{"formula": "scandium gallium telluride Sc6GaTe2", "sg": "P-62m", "xc": "PBEsol", "enthalpy of formation [eV per atom]": -0.77}